{"formula": "Ru(0001) with a (2×2) overlayer of 0.25 ML O in hcp hollow sites", "case": "reaction Ru(EtCp)2 → C14H17Ru* + H* (by C-H scission, on the surface's metal atoms; Ru(EtCp)2 = bis(ethylcyclopentadienyl)ruthenium) at a full inhibitor layer of aniline (bound by aniline → C6H6N* + ½ H2; 4.0 per nm²), 1.76 nm² supercell, gas pressure 10 Pa", "xc": "transition-state theory on r²SCAN+rVV10", "remark": "not checked against measurements; assumes that the H is carried off; with estimated vibrations", "lg(r_net / s⁻¹) per site, competing pathways excluded, T = 150 °C": -14.9, "lg(r_net / s⁻¹) per site, competing pathways excluded, T = 250 °C": -12.2, "lg(r_net / s⁻¹) per site, competing pathways excluded, T = 350 °C": -10.2}
{"formula": "TiN(111), with a full layer of O in the places of the next N, and H on one O in three, carrying the product of O-H* + RuCpEt(CO)2 → O-RuEt(CO)2* + CpH", "case": "H2 adsorbed, 0.93 nm² surface unit cell", "xc": "rev-vdW-DF2//r²SCAN+rVV10", "remark": "not checked against measurements; the precursor's own reaction is doubtful", "molecular adsorption energy, E(surface + molecule) − E(surface) − E(molecule) [eV]": -0.11}
{"formula": "clean (111) surface of copper", "case": "reaction Ru(EtCp)2 → C14H17Ru* + H* (by C-H scission; Ru(EtCp)2 = bis(ethylcyclopentadienyl)ruthenium) at a full inhibitor layer of thiophene (bound by thiophene → C4H3S* + ½ H2; 4.7 per nm²), 1.48 nm² surface unit cell", "xc": "optB88-vdW//r²SCAN+rVV10", "remark": "not checked against measurements; a higher saddle may lie on the way; an unconfirmed saddle; the inhibitors move aside, over an unknown barrier", "transition-state energy relative to the separated reactants [eV]": 2.08, "E_a from the adsorbed state [eV]": 3.00, "ΔE‡ shift of the TS level by the inhibitor (inhibited − uninhibited, best site on each) [eV]": 1.91}
{"formula": "clean (110) surface of molybdenum", "case": "reaction [C8H18O3P]* + Mo(CO)6 → [C8H18O3P]Mo(CO)5* + CO at a full inhibitor layer of octylphosphonic acid (bound by OctPO3H2 → PC8H18O3* + ½ H2; 5.9 per nm²), 1.54 nm² surface unit cell", "xc": "r²SCAN+rVV10", "remark": "not checked against measurements; from a constrained structure, not a true saddle", "transition-state energy relative to the separated reactants [eV]": 11.48, "E_a from the adsorbed state [eV]": 11.86}
{"formula": "amorphous HfO2 with 6.7 OH/nm²", "case": "reaction O-H* + Hf(MeCp)2Me(OMe) → O-Hf(MeCp)2(OMe)* + CH4 (Hf(MeCp)2Me(OMe) = methoxo(methyl)bis(methylcyclopentadienyl)hafnium) at a full inhibitor layer of ethanol (bound by EtOH + OH* → C2H5O* + H2O; 5.9 per nm²), 1.19 nm² supercell, gas pressure 10 Pa", "xc": "transition-state theory on HSE06-D3(BJ)//r²SCAN+rVV10", "remark": "not checked against measurements; a higher saddle may lie on the way; a surface atom is drawn up, over an unknown barrier; an unconfirmed saddle; one patch of a glass that a learned potential made; with estimated vibrations", "log k (base 10, k in s⁻¹) for the surface reaction from the adsorbed state at 250 °C": -23.1}
{"formula": "W(110), with half a layer of O in threefold hollows (2×1)", "case": "RuO4 adsorbed, 1.13 nm² cell", "xc": "optB88-vdW//r²SCAN+rVV10", "remark": "not checked against measurements; a bond of the adsorbed molecule is much longer than in the gas; includes a rearrangement of the surface", "molecular adsorption energy, E(surface + molecule) − E(surface) − E(molecule) [eV]": -6.54}
{"formula": "wurtzite CoO(0001) with 5.7 bridging OH per nm² (a model of cobalt's native oxide)", "case": "H2O adsorbed on a full inhibitor layer of ethanol (bound by EtOH + OH* → C2H5O* + H2O; 5.7 per nm²), 1.40 nm² cell", "xc": "transition-state theory on optB88-vdW//r²SCAN+rVV10", "remark": "r2SCAN+rVV10 missed its lab check on layers' densities and losses; includes a rearrangement of the surface; the reference surface relaxed to a lower form; this method nearly closes the oxide's gap", "k_B T² d ln k_des/dT for molecular desorption at 250 °C [eV]": 0.72, "log10 of the molecular desorption rate constant in s⁻¹ at 150 °C": 8.9, "log10 of the molecular desorption rate constant in s⁻¹ at 250 °C": 10.6, "log10 of the molecular desorption rate constant in s⁻¹ at 350 °C": 11.7, "log10 of the molecular desorption rate constant in s⁻¹ at 450 °C": 12.4}
{"formula": "a-Si3N4 with 4.3 NH2/nm² and 4.3 NH/nm²", "case": "reaction [C8H18O3P]* + Ru(tmm)(CO)3 → [C8H18O3P]Ru(tmm)(CO)2* + CO (Ru(tmm)(CO)3 = tricarbonyl(trimethylenemethane)ruthenium) at a full inhibitor layer of octylphosphonic acid (bound by OctPO3H2 + NH2* → PC8H18O3* + NH3; 4.3 per nm²), less one molecule per cell,, 1.16 nm² supercell, gas pressure 10 Pa", "xc": "transition-state theory on ωB97M-V//r²SCAN+rVV10", "remark": "not checked against measurements; a lower path may exist; a structure isn't fully relaxed; energies may be too low, as the slab itself rearranged; from a constrained structure, not a true saddle; its edge-sharing tetrahedra may be unusually reactive; one patch of a glass that a learned potential made; the reference layer relaxed to a lower form; the slab has a lower form; with estimated vibrations", "Arrhenius E_a of the reaction from the adsorbed state at 250 °C [eV]": 4.92, "log k (base 10, k in s⁻¹) for the surface reaction from the adsorbed state at 250 °C": -33.9, "log10 γ (γ = reaction probability per collision) at 250 °C": -45.0}
{"formula": "amorphous SiO2 with 4.1 OH/nm²", "case": "HfCl4 adsorbed on a full inhibitor layer of (dimethylamino)dimethyl(3,3,3-trifluoropropyl)silane (bound by SiMe2(C2H4CF3)(NMe2) + H* → SiC5H10F3* + C2H7N; 2.1 per nm²), less one molecule per cell,, 1.45 nm² supercell, gas pressure 10 Pa", "xc": "transition-state theory on optB88-vdW//r²SCAN+rVV10", "remark": "not checked against measurements; one patch of a glass that a learned potential made; the slab has a lower form; with estimated vibrations", "log₁₀ of the equilibrium fractional surface coverage of the undissociated molecule at 250 °C, reactions excluded": -4.0}
{"formula": "amorphous Al2O3 with 7.2 OH per nm²", "case": "reaction O-[C4H12NSi]* + WCl5 → O-WCl4* + [C4H12NSi]Cl at a full inhibitor layer of bis(dimethylamino)dimethylsilane (bound by SiMe2(NMe2)2 + H* → SiC4H12N* + C2H7N; 1.8 per nm²), 1.11 nm² cell, gas at 10 Pa", "xc": "transition-state theory on HSE06-D3(BJ)//r²SCAN+rVV10", "remark": "not checked against measurements; from a constrained structure, not a true saddle; one patch of a glass that a learned potential made; the slab has a lower form; the true top may be higher; with estimated vibrations", "lg(r_net / s⁻¹) per site, competing pathways excluded, T = 250 °C": 4.0, "lg(r_net / s⁻¹) per site, competing pathways excluded, T = 400 °C": 3.2, "lg(r_net / s⁻¹) per site, competing pathways excluded, T = 550 °C": 2.4}